{"formula": "vanadium aluminum oxide VAlO3", "sg": "P21/m, #11", "case": "(010) slab, 12.2 Å film", "xc": "r2SCAN+D3(BJ)-ATM", "remark": "not the ground state", "electron affinity [eV]": 3.58}
{"formula": "Co3Ag2Cu3", "sg": "Cm", "case": "neutral Cu-on-Co antisite (next to 2 Ag, 4 Co and 6 Cu), 24-atom cell", "xc": "HSE", "remark": "doubtful: the cells may be in different spin or electronic states, so their differences needn't come from the stated change", "density of states within about 0.4 eV of the Fermi level [states/eV per atom]": 0.256, "spin polarisation near the Fermi level [%]": -18.06, "net spin moment of the cell [μB]": 15.54, "largest spin moment on one atom [μB]": 2.078}
{"formula": "intermetallic Ba5Mg4Ga", "case": "thin (110)-oriented layer, about 9 Å thick ({110} on the underlying cubic axes), with Al for the outermost Ga", "xc": "GGA-PBEsol", "mean distance to the nearest neighbour [Å]": 3.540, "height between the outermost atoms [Å]": 6.140, "distance from a replaced site to the nearest atom of the rest of the film [Å]": 3.369}
{"formula": "In3Al2N3P2", "sg": "Cm", "case": "neutral In vacancy (site 3 of 3), 30-atom cell", "xc": "mTASK", "net spin moment of the cell [μB]": 1, "largest spin moment on one atom [μB]": 0.539}